Computed values

1. trigonal Hf4BNS2 (P-3m1, #164): GGA-PBEsol (remark: doubtful) near-Fermi-level density of states (DOS, window half-width ≈ 0.2 eV) 0.118 states/eV per atom
2. orthorhombic tungsten(V) oxide (Cmmm, #65), biaxial ε_∥ = -0.5%, (001) plane: optB88-vdW near-Fermi-level density of states (DOS, window half-width ≈ 0.2 eV) 0.257 states/eV per atom, E_strained − E_unstrained 1.074 meV per atom, average in-plane normal stress (+ tensile, − compressive) -2.789 GPa
3. trigonal CuPd2AuSn2 (P-3m1, #164), at 5 GPa: GGA-PBE near-Fermi-level density of states (DOS, window half-width ≈ 0.2 eV) 0.267 states/eV per atom
4. tetragonal Hf2Au (I4/mmm, #139): r2SCAN meta-GGA near-Fermi-level density of states (DOS, window half-width ≈ 0.2 eV) 0.305 states/eV per atom, mean Fermi velocity ⟨v_F⟩ 5.536 10⁵ m/s
5. cubic trivanadium silicide, at 12 GPa: LAK near-Fermi-level density of states (DOS, window half-width ≈ 0.2 eV) 1.362 states/eV per atom
6. orthorhombic platinum monosilicide: DFT-LDA near-Fermi-level density of states (DOS, window half-width ≈ 0.2 eV) 0.229 states/eV per atom
7. monoclinic Ta3W4Ag (Pm, #6), at 15 GPa: DFT-LDA near-Fermi-level density of states (DOS, window half-width ≈ 0.2 eV) 0.642 states/eV per atom
8. rhombohedral elemental antimony, uniaxially strained by +0.75% along [0001]: GGA-PBE (remark: doubtful: the k-mesh, or the interpolation on it, may be too coarse) near-Fermi-level density of states (DOS, window half-width ≈ 0.2 eV) 0.067 states/eV per atom